* AlN(0001), with three F for every four top Al atoms, Si atom (bonded to 3 C and N) of intact adsorbed SiMe3(NMe2), coverage 1.00 per nm²: r2SCAN ΔSCF on r2SCAN+rVV10 geometries (remark: not checked against measurements; the slab has an unscreened polarization field; a bond of the surface opens) Si 2p3/2 XPS chemical shift vs. Si bonded to N and 3 C in gas-phase DMATMS 0.98 eV, initial-state Si 2p3/2 core-level shift vs. Si bonded to N and 3 C in gas-phase Me3SiNMe2 2.10 eV, final-state (screening) contribution to the Si 2p3/2 binding-energy shift relative to Si bonded to N and 3 C in gaseous SiMe3(NMe2) -1.12 eV
* a 4-atom Nb cluster on bare β-Mo2N(001), unreacted with the surface: RPBE (remark: the same calculation in r2SCAN+rVV10 missed its lab check) energy of the non-flat (heaped or upright) geometry referenced to the flat-lying geometry 1.99 eV
* monoclinic HfO2 (#14), (Sn_{Hf} + Ta_{Hf}) complex, spin magnetic moments of 1 and 0 μB in charge states 0 and -1, respectively: HISS (remark: one charge is never the lowest (negative U); such values missed their lab check) E(q = 0, Req of q = -1) − E(q = 0, Req of q = 0) 1.25 eV, S (q = 0, from the q = -1 geometry) 25, effective phonon energy at charge 0, 0/-1 configuration coordinate 45 meV, E(q = -1, Req of q = 0) − E(q = -1, Req of q = -1) 1.14 eV, S (q = -1, from the q = 0 geometry) 22, effective phonon energy at charge -1, 0/-1 configuration coordinate 45 meV
* post-reaction complex for the gas-phase ligand metathesis TaH3(CH3O)2 + SiH4 → TaH4(CH3O) + SiH3OCH3, spin multiplicity 1: ωB97X-D3(BJ) r_Si–O (bond formed during the reaction) 1.71 angstrom, Mayer bond order for the silicon–oxygen bond established in the course of the reaction 0.83
* Y,Gd-codoped t-ZrO2 (P42/nmc) with 3.12% Y and 3.12% Gd on the cation sublattice and 1.56% of O sites vacant for charge compensation, stress-free, Zr30YGdO63 SQS supercell, one configuration: r2SCAN+rVV10 mean atomic charge of Y from Bader analysis 2.26 e, mean atomic charge of Zr from Bader analysis 2.69 e, mean atomic charge of Gd from Bader analysis 2.22 e, mean atomic charge of O from Bader analysis -1.35 e
* amorphous InGaZnO_x (In/Ga/Zn molar ratio 2/1/3), In atom (bonded to 6 O; 3.39 Å from the defect) at an O vacancy (charge +2; the missing O was bonded to 2 In and 2 Zn; nearest metals Zn at 1.8 Å, In at 2.6 Å, Zn at 2.6 Å, In at 2.7 Å and In at 3.4 Å): LAK on r2SCAN geometries (remark: such values missed their lab check, which had only other elements; a learned potential made the glass; includes a lasting rearrangement of the glass) ¹¹⁵In quadrupolar coupling constant C_Q -107 MHz
* shorted capacitor of polar (Pca21) Hf0.5Zr0.5O2 (001) on Ti-ended TiN(111) and under Au(111), 8 cation planes thick, ordered alloy, rock-salt TiN and fcc Au strained to fit the film, abrupt single-domain model, polarization counted from cubic fluorite, polarized away from the top interface, at the interface that the polarization points toward: r2SCAN+rVV10 (remark: not checked against measurements; the film became distorted at an interface; the film reconstructed here) areal number density of film O to electrode Ti contacts 22.7 per nm², minimum O(film)–Ti(electrode) interatomic distance d_min 2.08 angstrom, average O–Ti contact length (O in the film, Ti in the electrode) 2.18 angstrom, areal number density of film Hf to electrode Ti contacts 11.4 per nm², minimum Hf(film)–Ti(electrode) interatomic distance d_min 2.87 angstrom, average Hf–Ti contact length (Hf in the film, Ti in the electrode) 3.21 angstrom
* GaSb-I, Sb_{Ga} center, charge 0, atom: Sb with 4 Sb at 2.90 to 2.93 Å, part of the defect: HSE06 ΔSCF on r2SCAN geometries (remark: such values missed their lab check, which had only other elements; one k-point can split like atoms by about 0.3 eV) Sb 3d core-level shift relative to the perfect crystal 0.34 eV
* the gas-phase protolysis ScCp3 + CH3OH → Sc(CH3O)Cp2 + CpH: PW6B95-D3(BJ)//ωB97X-D3(BJ) (remark: the same calculation in ωB97M-V missed its lab check on transition metals' reaction enthalpies) ΔH of reaction at 298 K -30.5 kJ/mol
* bulk InP (F-43m) in which Ca substitutes for 6.25% of the In (N_Ca = 1.2×10²¹ cm⁻³), periodic dopant array, charge state q = 0, cell fixed to the undoped r2SCAN+rVV10 lattice, no SOC: HSE06 on r2SCAN geometries (remark: not checked against measurements) valence-band shift ΔEv relative to the undoped crystal, aligned at the host cores 0.033 eV, spectral weight PKm(k) of the valence band edge state 95 %, fraction of the valence band edge state on calcium 2.4 %, doping-induced conduction band edge shift (aligned at the host cores) 0.184 eV, spectral weight retained by the conduction band edge 91 %, proportion of the CBM wavefunction residing on Ca 0.2 %
* amorphous In-Ga mixed oxide with a molar In-to-Ga ratio of 3:1, In atom (bonded to 5 O; 2.65 Å from the defect) at an O vacancy holding one H (charge +1; as H on metal; the missing O was bonded to 3 In and 1 Ga; nearest metals In at 2.0 Å, In at 2.1 Å, Ga at 2.1 Å, In at 2.7 Å and Ga at 3.7 Å): HSE06 on r2SCAN geometries (remark: such values missed their lab check, which had only other elements; a learned potential made the glass; the sign means little, as η is near 1) ¹¹⁵In quadrupolar coupling constant C_Q -218 MHz
* amorphous InGaZnO_x (In/Ga/Zn molar ratio 1/1/2), O atom (bonded to 4 Zn; 2.64 Å from the defect) at an O vacancy (charge +2; the missing O was bonded to 4 Zn; nearest metals Zn at 1.9 Å, Zn at 2.2 Å, Zn at 2.4 Å, Zn at 2.7 Å and Zn at 2.9 Å): r2SCAN (remark: such values missed their lab check; a learned potential made the glass) C_Q(¹⁷O) -1.76 MHz, ηQ 0.87
* Al3 Sc1 (#221), random distribution of Ag on the Al sublattice, 5.8 defects per 100 lattice sites, i.e. 8% of the Al sublattice: PBEsol typical nearest-neighbour Ag–Ag separation 3.31 angstrom, typical interatomic distance from silver to the closest scandium atom 2.93 angstrom, typical interatomic distance from silver to the closest aluminum atom 2.83 angstrom, typical nearest-neighbour Sc–Sc separation 4.02 angstrom, typical interatomic distance from scandium to the closest aluminum atom 2.84 angstrom, typical nearest-neighbour Al–Al separation 2.86 angstrom
* single Mn adatom supported on a WS2 monolayer sheet: r2SCAN+rVV10 (remark: this method missed its lab check on barriers; functionals disagree on its spin) lowest hopping diffusion barrier 0.142 eV
* a 4-atom Co cluster on β-Si3N4(10-10) with 4.5 NH2 and 4.5 NH per nm², lowest form found, unreacted with the surface: r2SCAN+rVV10 (remark: this method missed its lab check; an atom lies within the surface; the reference is hcp Co, though this method puts fcc lower) energy per atom relative to the bulk metal 2.24 eV
* H/Ag(111) with 27.8 H atoms nm⁻² adsorbed on the originally clean surface, removal of one surface atom as Ag(g), 0.86 nm² surface cell: rev-vdW-DF2//r2SCAN+rVV10 (remark: not checked against measurements; a rebuilt layer, which a real surface needn't reach; an upper bound) ΔE_rem (minimum over sites found, any ligands supplied by the surface) 3.33 eV
* GaN(10-10) terminated by one F per top Ga and one H per top N, with 6.1 N/nm² substituted by 3 F apiece, removal of one surface atom as GaF3(g), 0.99 nm² surface cell: rev-vdW-DF2//r2SCAN+rVV10 (remark: not checked against measurements; an upper bound) ΔE_rem (minimum over sites found, any ligands supplied by the surface) 2.30 eV
* α-Al2O3 (0001) (hydroxylated, bridging OH: 15.3 nm⁻²), C atom (in a molecule with no bond to the surface; bonded to 3 H and Si; one of 3 alike) of intact adsorbed SiMe3(OEt), θ = 0.73 nm⁻²: r2SCAN+rVV10 bond distance R(C–H) 1.09 angstrom, bond distance R(C–Si) 1.87 angstrom, z − z(top heavy atom of the adsorbate-free surface) 3.2 angstrom
* amorphous In-Ga-Zn oxide (In:Ga:Zn = 1:3:2), O atom (bonded to 2 In and 1 Ga; 3.89 Å from the defect) at interstitial H (charge +1; as a hydroxyl; nearest metals Zn at 2.3 Å, In at 2.6 Å, Ga at 2.8 Å, Zn at 2.9 Å and Ga at 2.9 Å): HSE06 on r2SCAN geometries (remark: such values missed their lab check; a learned potential made the glass; includes a lasting rearrangement of the glass) C_Q(¹⁷O) 5.89 MHz
* the aqueous cleavage of the V-O bond of VO(OH)2-OVO(OH)2 (a cluster model of V2O5) by HCl, 3 further explicit waters, etchant at 1 mol/L, its parts already together, a path on which the metal first binds the new group: PBE0-D3(BJ)/SMD//B3LYP-D4 (remark: this method missed its lab check; the change with temperature is unreliable; the metal has fewer neighbors than in many solids, so may react far more easily than its film; the metal may hold too few waters; ωB97M-V's barriers on metals are below measured ones; forms with a further bridge, which can be much lower, were left out) lg(k/s⁻¹) per bond from Eyring theory at 80 °C and c(preassociated etchant) = 1 mol/L 4.1
* hydroxylated (111) surface of bixbyite-type In2O3, bearing 3.4 bridging OH groups per square nanometre, reaction O-H* + Ti(NMe2)4 → O-Ti(NMe2)3* + HNMe2 (first ligand exchange), 1.78 nm² surface cell: RPBE//r2SCAN+rVV10 (remark: not checked against measurements; other bonds change too) reaction energy after desorption of the gaseous product, relative to the separated reactants -0.25 eV, energy of reaction from isolated reactants to adsorbed products, before any product desorbs 0.20 eV, desorption energy E_des (gaseous product) -0.46 eV
* an O vacancy near the interface of SiO2 on Si(001) (model 3), 1.8 Å into the amorphous SiO2 from interface 1, at a site bonded to 2 Si: HSE06 (remark: one site in one model; shallow levels aren't counted) charge state stable for all Fermi levels in the Si band gap 0.00 e
* AlCl2 adsorbed on Al/Ru-terminated RuAl(110): optB88-vdW//rev-vdW-DF2 (remark: the same calculation in rev-vdW-DF2 missed its lab check) E_f [reference phases: Al(s), HCl(g), H2(g)] -4.06 eV
* amorphous In-Ga-Zn oxide (In:Ga:Zn = 3:1:1), Ga atom (bonded to 5 O at 1.83 to 2.06 Å), defect-free, quenched sample 5: HSE06 on r2SCAN geometries (remark: such values missed their lab check; a learned potential made the glass) ⁷¹Ga NMR quadrupolar coupling parameter C_Q 21.7 MHz
* CH3N(CH2)CH2* on Al-terminated Ni2Al3(10-11): rev-vdW-DF2 (remark: this method missed its lab check) E_form (ref. CH4(g), NH3(g), H2(g)) 1.37 eV
* ceria (CeO2) (#225), Au_{i} center: r2SCAN with HSE06 band edges (remark: a lower state may be missing; spin-orbit coupling matters here, and is left out; less sure for a partly filled d or f shell; r2SCAN misplaces the host's 4f levels; an unsure finite-size correction; a charge may not be stable; the host's gap may be too narrow) (+5/+4) transition level above the valence band 0.55 eV, (+5/+4) transition level below the conduction band 3.08 eV, (+4/+3) transition level above the valence band 0.56 eV, (+4/+3) transition level below the conduction band 3.07 eV
* Al2 Pt1 (#225), freestanding [110]-oriented nanowire, 0.46 nm in diameter,, 4-atom Al3Pt repeat unit: r2SCAN (remark: not checked against measurements) energy per atom relative to the bulk crystal at 0 K (excess atoms referenced to Al metal) 1.485 eV per atom, surface energy per nominal area at 0 K (excess atoms referenced to Al metal) 1.59 J/m2
* the first transition state in the aqueous cleavage of the Si-O bond of Si(CH3)(OH)2-OSiH3 (a cluster model of a low-k organosilicate) by OH⁻, 2 further explicit waters, etchant at 1 mol/L, associative path; at this point: Si-O forms: ωB97M-V/SMD//B3LYP-D4 Si-O WBO (bond to leaving group) 0.61, intrinsic atomic orbital partial charge on the central silicon atom 1.78 e, IAO charge on the leaving O -1.04 e, WBI of the forming Si–O bond 0.22
* ordered Mg0.75Cd0.25Te (#215), Nb_{Cd} center, ordered alloy: r2SCAN+rVV10 Nb–Te nearest-neighbour bond length for charge 0 2.83 angstrom, displacement of Nb from the lattice site in charge state 0 0.15 angstrom
* an O vacancy with added N near the interface of amorphous SiO2 on amorphous InGaZnO4, 2.2 Å into the amorphous InGaZnO4 from interface 2: HSE06 (remark: one site in one model) net spin polarization N↑ − N↓ in charge state +1 0.00 Bohr magnetons, closest-neighbor bond length of the N atom, to O, charge state +1 1.470 angstrom, intrinsic atomic orbital (IAO) partial charge of N in charge state +1 -0.86 e
* alpha-cristobalite SiO2 (101) surface carrying 4.9 × 10¹⁴ single silanols/cm², band of the B-O stretch of OH bonded to B and Hf (mixed with the Si-O stretch of O bonded to B and Si; one mode per cell) at the reacting site after the step B-O-H* + HfCl4 → B-O-HfCl3* + HCl (earlier: BCl3 binds at O-H and loses Cl as HCl, then H2O replaces the grafted group's Cl with OH, releasing HCl (twice)), cell area 1.6 nm²: rev-vdW-DF2 (remark: such values missed their lab check in r2SCAN+rVV10; the product may have lower forms) harmonic vibrational frequency 770 cm-1
* amorphous InGaZnO_x (In/Ga/Zn molar ratio 2/3/1), Ga atom (bonded to 5 O at 1.88 to 2.04 Å), non-defective cell, melt-quench realization 5: r2SCAN (remark: such values missed their lab check; a learned potential made the glass) ⁷¹Ga NMR quadrupolar coupling parameter C_Q 23.9 MHz, ηQ 0.48